| Compound | Symmetry | System | Method | Remark | Result |
|---|---|---|---|---|---|
| cubic AlRh | Pm-3m | vacancy-mediated vanadium diffusion, Rh sublattice, paired with V_Rh, rich limits at the elemental references or the onset of spontaneous vacancy formation, other compounds not considered | DFT-r2SCAN | this method missed its lab check; an upper bound; diffusion in real samples may be far faster | Q with thermal equilibrium vacancies (Rh-rich limit) 5.33 eV; Q with thermal equilibrium vacancies (Al-rich limit) 3.55 eV |
| tetragonal MoSi2 | I4/mmm | vacancy-mediated cobalt diffusion, Si sublattice, paired with V_Si, rich limits at the elemental references or the onset of spontaneous vacancy formation, other compounds not considered | PBEsol on r²SCAN geometries | the same calculation in r2SCAN missed its lab check; may not be converged with the cell's size; an upper bound; diffusion in real samples may be far faster | Q with thermal equilibrium vacancies (Mo-rich limit) 2.24 eV; Q with thermal equilibrium vacancies (Si-rich limit) 3.14 eV |
| tetragonal Al3Ru2 | I4/mmm | vacancy-mediated silver diffusion, Al sublattice, paired with V_Al, rich limits at the elemental references or the onset of spontaneous vacancy formation, other compounds not considered | RPBE on r²SCAN geometries | the same calculation in r2SCAN missed its lab check; an upper bound; diffusion in real samples may be far faster | Q with thermal equilibrium vacancies (Ru-rich limit) 2.55 eV; Q with thermal equilibrium vacancies (Al-rich limit) 3.68 eV |
| cubic Rh | Fm-3m | vacancy-mediated osmium diffusion, replacing rhodium, with a rhodium-site vacancy as its partner | PBEsol on r²SCAN geometries | the same calculation in r2SCAN missed its lab check on differences between solutes | Ea for diffusion, equilibrium cv 4.92 eV; diffusion activation energy at constant vacancy concentration 2.75 eV |
| cubic RuSi | Pm-3m | vacancy-mediated rhodium diffusion, Si sublattice, paired with V_Si, rich limits at the elemental references or the onset of spontaneous vacancy formation, other compounds not considered | optB86b-vdW on r²SCAN geometries | the same calculation in r2SCAN missed its lab check; an upper bound; diffusion in real samples may be far faster | Q with thermal equilibrium vacancies (Ru-rich limit) 1.92 eV; Q with thermal equilibrium vacancies (Si-rich limit) 2.52 eV |
| hexagonal HfB2 | P6/mmm | vacancy-mediated niobium diffusion, Hf sublattice, paired with V_Hf, rich limits at the elemental references or the onset of spontaneous vacancy formation, other compounds not considered | RPBE on r²SCAN geometries | the same calculation in r2SCAN missed its lab check; may not be converged with the cell's size; diffusion in real samples may be far faster | Q with thermal equilibrium vacancies (Hf-rich limit) 10.82 eV; Q with thermal equilibrium vacancies (B-rich limit) 7.88 eV |
| orthorhombic ZrSi2 | Cmcm | vacancy-mediated titanium diffusion, replacing Zr, paired with a vacancy on the Zr sublattice, axis lengths c < a < b, element-rich limits from the pure elements or spontaneous vacancy formation, ignoring other compounds | RPBE on r²SCAN geometries | the same calculation in r2SCAN missed its lab check; diffusion in real samples may be far faster | Q with thermal equilibrium vacancies (Zr-rich limit) 7.62 eV; Q with thermal equilibrium vacancies (Si-rich limit) 5.96 eV |
| Mo3Al | Pm-3n | Ru migration by the vacancy mechanism, on Mo's site, paired with a vacancy of Mo, rich limits set by the pure elements or spontaneous vacancies, ignoring other compounds | optB86b-vdW on r²SCAN geometries | the same calculation in r2SCAN missed its lab check; an upper bound; diffusion in real samples may be far faster | Q with thermal equilibrium vacancies (Mo-rich limit) 6.11 eV; Q with thermal equilibrium vacancies (Al-rich limit) 5.81 eV |
| cubic AlOs | Pm-3m | vacancy-mediated palladium diffusion, Os sublattice, paired with V_Os, rich limits at the elemental references or the onset of spontaneous vacancy formation, other compounds not considered | DFT-r2SCAN | this method missed its lab check; an upper bound; diffusion in real samples may be far faster | Q with thermal equilibrium vacancies (Os-rich limit) 4.30 eV; Q with thermal equilibrium vacancies (Al-rich limit) 3.42 eV |
| cubic Al2Pt | Fm-3m | vacancy-mediated potassium diffusion, Al sublattice, paired with V_Al, rich limits at the elemental references or the onset of spontaneous vacancy formation, other compounds not considered | optB86b-vdW on r²SCAN geometries | the same calculation in r2SCAN missed its lab check; diffusion in real samples may be far faster | Q with thermal equilibrium vacancies (Pt-rich limit) 1.23 eV; Q with thermal equilibrium vacancies (Al-rich limit) 2.56 eV |
| orthorhombic Ni2Si | Pnma | vacancy-mediated indium diffusion, Ni sublattice, paired with V_Ni, lattice parameters b < a < c, rich limits at the elemental references or the onset of spontaneous vacancy formation, other compounds not considered | RPBE on r²SCAN geometries | the same calculation in r2SCAN missed its lab check; diffusion in real samples may be far faster | Q with thermal equilibrium vacancies (Ni-rich limit) 1.99 eV; Q with thermal equilibrium vacancies (Si-rich limit) 1.22 eV |
| cubic ZrN | Fm-3m | vacancy-mediated potassium diffusion, Zr sublattice, paired with V_Zr, rich limits at the elemental references or the onset of spontaneous vacancy formation, other compounds not considered | optB86b-vdW on r²SCAN geometries | the same calculation in r2SCAN missed its lab check; diffusion in real samples may be far faster | Q with thermal equilibrium vacancies (Zr-rich limit) 6.96 eV; Q with thermal equilibrium vacancies (N-rich limit) 4.14 eV |
| cubic NbC | Fm-3m | vacancy-mediated gallium diffusion, C sublattice, paired with V_C, rich limits at the elemental references or the onset of spontaneous vacancy formation, other compounds not considered | optB86b-vdW on r²SCAN geometries | the same calculation in r2SCAN missed its lab check; diffusion in real samples may be far faster | Q with thermal equilibrium vacancies (Nb-rich limit) 2.86 eV; Q with thermal equilibrium vacancies (C-rich limit) 2.98 eV |
| hexagonal AlTi2C | P63/mmc | vacancy-mediated vanadium diffusion, initial configuration V on Al site plus V(Al), ground-state pair has V shifted to the Ti site | RPBE on r²SCAN geometries | the same calculation in r2SCAN missed its lab check; an upper bound; diffusion in real samples may be far faster | activation energy of diffusion with equilibrium vacancies, referenced to bulk Al 3.57 eV |
| tetragonal IrO2 | P42/mnm | vacancy-mediated yttrium diffusion, Ir sublattice, paired with V_Ir, rich limits at the elemental references or the onset of spontaneous vacancy formation, other compounds not considered | PBEsol on r²SCAN geometries | the same calculation in r2SCAN missed its lab check; a structure wasn't relaxed in its final electronic state; diffusion in real samples may be far faster | Q with thermal equilibrium vacancies (Ir-rich limit) 7.23 eV; Q with thermal equilibrium vacancies (O-rich limit) 4.58 eV |
| cubic Al2Au | Fm-3m | vacancy-mediated chromium diffusion, Al sublattice, paired with V_Al, rich limits at the elemental references or the onset of spontaneous vacancy formation, other compounds not considered | PBEsol on r²SCAN geometries | the same calculation in r2SCAN missed its lab check; diffusion in real samples may be far faster | Q with thermal equilibrium vacancies (Au-rich limit) 2.19 eV; Q with thermal equilibrium vacancies (Al-rich limit) 2.87 eV |